Simulation summary

LiAg2VO4 in P2_1/c by r2SCAN => E_form -1.68 eV atom⁻¹
Ru4O9 in C2/c by r2SCAN => max. atomic moment 0.88 μB, saturation magnetization 0.00 T, abs(P(E_F)) 0.00 %, energy of the lowest non-ferromagnetic order relative to the ferromagnetic state -54 meV per magnetic atom
AuTaO4 in P21/m by r2SCAN => total magnetic moment per atom 0.00 μB/atom
Nb5Co3 in Im-3m by PBEsol => total magnetic moment per atom 0.49 μB/atom
germanium selenide in Pmn2_1 by optB86b-vdW => total magnetic moment per atom 0.00 μB/atom
Cs3AgI2 in Cmcm by r2SCAN => total magnetic moment per atom 0.00 μB/atom
Cu2MgO4 in Fd-3m, start: HSE06 by spin-polarised G₀W₀@HSE06 (with r2SCAN+U's spin-orbit coupling added) => QP band gap E_g (G0W0/HSE06, with SOC) 2.59 eV, exchange splitting of the conduction band minimum from G0W0 on top of HSE06 including spin-orbit coupling 3.30 eV, energy of the lowest unoccupied d state above the CBM (G0W0 on HSE06, with SOC) 0.00 eV
silver aluminate in I-42d by AFQMC on cohesion (against r2SCAN) => AFQMC correction to the cohesive energy -0.01 eV atom⁻¹
NaFe4N4 in R-3m by r2SCAN => E_form -0.14 eV atom⁻¹
α-lithium ferrite, transition: Curie by HSE06 fit to orders => mean-field Curie temperature from HSE06 energy mapping 991 K, Curie–Weiss temperature Θ_CW from a spin-model fit to HSE06 energies of magnetic orders -1036 K, HSE06 spin-wave bandwidth from exchange constants fitted to magnetic orderings 123 meV, spin-wave stiffness constant from a fit to HSE06 energies of magnetic configurations 875 meV Å²
Na2Mn(SeO4)2·2H2O in P21/c by r2SCAN+U => max. atomic moment 4.27 μB, saturation magnetization 0.00 T, energy of the lowest non-ferromagnetic order relative to the ferromagnetic state -3 meV per magnetic atom
Ga2AlSbTe6 in R-3m by r2SCAN+rVV10 => crystal density 6.05 g/cm^3, energy above the convex hull of competing phases 132 meV/atom, energy of cohesion 2.99 eV atom⁻¹, total DOS at the Fermi energy 0.34 per eV per atom
BaMn3FeF11 in P6_3 by r2SCAN => E_form -3.08 eV atom⁻¹
SnSi6 in C2/m by r2SCAN => crystal density 3.11 g/cm^3, energy above the convex hull of competing phases 48 meV/atom, energy of cohesion 4.42 eV atom⁻¹, total DOS at the Fermi energy 0.07 per eV per atom
FeGa2 in Fddd by r2SCAN => max. atomic moment 2.18 μB, saturation magnetization 0.00 T, energy of the lowest non-ferromagnetic order relative to the ferromagnetic state -213.1 meV per magnetic atom
SrMnGeO5 in P4_3 by r2SCAN+U => calculated E_g^dir 2.86 eV